Crystal  Symmetry  Case  Theory  Remark  Result
Nb2CO2  -  sheet, -2% biaxial strain in its plane  DFT-PBEsol  -  average distance from each atom to its closest neighbor 2.086 Å; out-of-plane distance between the outermost atoms 4.706 Å; distance from niobium to the closest atom in its first coordination shell 2.067 Å; longest Nb bond length in the first coordination shell 2.163 Å
Bi2In3Sb2ScTe12  -  sheet, in-plane strain: -1.5%, biaxial  DFT-PBE  -  average distance from each atom to its closest neighbor 2.951 Å; out-of-plane distance between the outermost atoms 7.442 Å; distance from indium to the closest atom in its first coordination shell 2.900 Å; longest In bond length in the first coordination shell 3.237 Å
hexagonal CuMgO2  P-6m2  -  DFT-r2SCAN  doubtful: the k-mesh, or the interpolation on it, may be too coarse  average distance from each atom to its closest neighbor 2.024 Å; distance from copper to the closest atom in its first coordination shell 2.024 Å; longest Cu bond length in the first coordination shell 2.035 Å
cubic tetracobalt nitride  Pm-3m  +2.4% [111] uniaxial strain, lateral dimensions fixed  DFT-PBEsol  -  average distance from each atom to its closest neighbor 1.998 Å; distance from nitrogen to the closest atom in its first coordination shell 1.849 Å; longest N bond length in the first coordination shell 1.849 Å
hexagonal AsMn3P2Ru3  P-6  lattice fixed to that of Mn3Ni3AsP2  DFT-PBEsol  -  average distance from each atom to its closest neighbor 2.271 Å; average of the 4 shortest interatomic distances from the Ru site 2.252 Å
B2 NiAl  Pm-3m  +3% shear strain between [110] and [001]  DFT-PBEsol  -  average distance from each atom to its closest neighbor 2.447 Å; distance from aluminum to the closest atom in its first coordination shell 2.447 Å; longest Al bond length in the first coordination shell 2.518 Å
monoclinic Cd8SSe7  Pm  sheared by +6.75% between the [100] and [001] axes  DFT-PBEsol  -  average distance from each atom to its closest neighbor 2.608 Å; distance from selenium to the closest atom in its first coordination shell 2.625 Å; longest Se bond length in the first coordination shell 2.659 Å
SnGeSiN4  Pm  +3.6% shear strain between [010] and [001]  DFT-PBE  -  average distance from each atom to its closest neighbor 1.817 Å; distance from silicon to the closest atom in its first coordination shell 1.716 Å; longest Si bond length in the first coordination shell 1.826 Å
GaInSe2  -  sheet, in-plane uniaxial ε = +1.6%, ⊥ shortest lattice translation  DFT-PBE  -  average distance from each atom to its closest neighbor 2.594 Å; out-of-plane distance between the outermost atoms 5.102 Å; distance from indium to the closest atom in its first coordination shell 2.645 Å; longest In bond length in the first coordination shell 2.652 Å; in-plane strain perpendicular to the loading direction -0.382 %
hexagonal Ag3B2Zr  P6/mmm  lattice fixed to that of ZrCo3B2  DFT-PBE  -  average distance from each atom to its closest neighbor 2.191 Å; average of the 4 shortest interatomic distances from the Ag site 2.067 Å
monoclinic SSeSn  C2/m  -2.25% [010] uniaxial strain, lateral dimensions fixed  PBE+D3(BJ)  -  average distance from each atom to its closest neighbor 2.620 Å; distance from selenium to the closest atom in its first coordination shell 2.696 Å; longest Se bond length in the first coordination shell 2.719 Å
rhombohedral GeO4Zr  R-3m  lattice fixed to that of HfZrO4  DFT-r2SCAN  -  average distance from each atom to its closest neighbor 2.085 Å; average of the 8 shortest interatomic distances from the Ge site 2.123 Å
monoclinic P4PdZn  Pc  -3% [001] uniaxial strain, lateral dimensions fixed  DFT-PBEsol  -  average distance from each atom to its closest neighbor 2.232 Å; distance from phosphorus to the closest atom in its first coordination shell 2.185 Å; longest P bond length in the first coordination shell 2.405 Å
tetragonal Hf3O8Zr  P-4m2  under biaxial strain of +3% in the (110) plane, other dimensions fixed  DFT-PBE  -  average distance from each atom to its closest neighbor 2.071 Å; distance from zirconium to the closest atom in its first coordination shell 2.078 Å; longest Zr bond length in the first coordination shell 2.078 Å
orthorhombic scandium orthotantalate  Cmmm  lattice fixed to that of VTaO4  DFT-PBEsol  -  average distance from each atom to its closest neighbor 1.956 Å; average of the 6 shortest interatomic distances from the Sc site 2.028 Å
tetragonal Al4CuRh  I422  +2% [001] uniaxial strain, lateral dimensions fixed  DFT-PBEsol  -  average distance from each atom to its closest neighbor 2.564 Å; distance from aluminum to the closest atom in its first coordination shell 2.574 Å; longest Al bond length in the first coordination shell 3.232 Å
tetragonal Fe6GaSn  P4/mmm  sheared by +1.5% between the [100] and [001] axes  DFT-PBEsol  -  average distance from each atom to its closest neighbor 2.536 Å; distance from tin to the closest atom in its first coordination shell 2.617 Å; longest Sn bond length in the first coordination shell 2.669 Å
karrooite (magnesium dititanate)  Cmcm  under biaxial strain of +3% in the (001) plane, other dimensions fixed  DFT-PBE  -  average distance from each atom to its closest neighbor 1.937 Å; distance from titanium to the closest atom in its first coordination shell 1.841 Å; longest Ti bond length in the first coordination shell 2.249 Å
rhombohedral CGe5Pb4  R3m  lattice fixed to that of Sn4Ge5C  DFT-PBEsol  -  average distance from each atom to its closest neighbor 2.408 Å; average of the 4 shortest interatomic distances from the Pb site 2.655 Å
GeSe4Sn  -  sheet  DFT-PBEsol  -  average distance from each atom to its closest neighbor 2.593 Å; out-of-plane distance between the outermost atoms 3.126 Å; cell length a 3.691 Å; lattice parameter b 6.402 Å; average of the 6 shortest interatomic distances from the Ge site 2.581 Å
tetragonal O8Si2TiZr  I-4  lattice fixed to that of HfZrSi2O8  DFT-PBE  -  average distance from each atom to its closest neighbor 1.752 Å; average of the 8 shortest interatomic distances from the Ti site 2.174 Å
trigonal C2SiTi  P3m1  lattice fixed to that of HfSiC2  DFT-PBEsol  -  average distance from each atom to its closest neighbor 2.014 Å; average of the 4 shortest interatomic distances from the Ti site 2.080 Å
orthorhombic AsCa2Cd2I2Sb  Fmm2  sheared by +1.2% between the [001] and [100] axes  DFT-PBE  -  average distance from each atom to its closest neighbor 2.799 Å; distance from arsenic to the closest atom in its first coordination shell 2.569 Å; longest As bond length in the first coordination shell 2.863 Å
BiCl4Li  -  sheet, in-plane strain: -1.5%, biaxial  DFT-PBE  -  average distance from each atom to its closest neighbor 2.665 Å; out-of-plane distance between the outermost atoms 3.161 Å; distance from chlorine to the closest atom in its first coordination shell 2.615 Å; longest Cl bond length in the first coordination shell 2.768 Å
tetragonal Ge4InPdY2  P4/mmm  lattice fixed to that of Y2PdInSn4  DFT-PBEsol  -  average distance from each atom to its closest neighbor 3.098 Å; average of the 12 shortest interatomic distances from the Ge site 3.186 Å
rhombohedral CdN2Si  R3m  lattice fixed to that of ZnSiN2  PBE+D3(BJ)  -  average distance from each atom to its closest neighbor 1.760 Å; average of the 4 shortest interatomic distances from the Cd site 2.058 Å
rhombohedral Br3Cl3Cs2Pb2  R-3m  under biaxial strain of +2% in the (0001) plane, other dimensions fixed  DFT-PBEsol  -  average distance from each atom to its closest neighbor 3.131 Å; distance from lead to the closest atom in its first coordination shell 2.845 Å; longest Pb bond length in the first coordination shell 2.972 Å
InGaAl2O6  R3  +4.5% uniaxial strain along [1-100], other dimensions held  DFT-PBE  -  average distance from each atom to its closest neighbor 1.946 Å; distance from oxygen to the closest atom in its first coordination shell 1.886 Å; longest O bond length in the first coordination shell 2.271 Å
CoPt2NiGe4  Pm  +1.6% uniaxial strain along [100], other dimensions held  DFT-r2SCAN  -  average distance from each atom to its closest neighbor 2.391 Å; distance from platinum to the closest atom in its first coordination shell 2.490 Å; longest Pt bond length in the first coordination shell 3.014 Å
monoclinic Al5In3Sb8  Cm  under biaxial strain of +3% in the (010) plane, other dimensions fixed  DFT-PBEsol  -  average distance from each atom to its closest neighbor 2.744 Å; distance from antimony to the closest atom in its first coordination shell 2.708 Å; longest Sb bond length in the first coordination shell 2.877 Å
hafnium(IV) selenide  -  sheet, lattice fixed to that of TiSe2  DFT-r2SCAN  -  average distance from each atom to its closest neighbor 2.626 Å; out-of-plane distance between the outermost atoms 3.272 Å; average of the 6 shortest interatomic distances from the Hf site 2.626 Å
orthorhombic CoSiV  Amm2  under biaxial strain of +3% in the (001) plane, other dimensions fixed  DFT-PBEsol  -  average distance from each atom to its closest neighbor 2.415 Å; distance from cobalt to the closest atom in its first coordination shell 2.261 Å; longest Co bond length in the first coordination shell 2.734 Å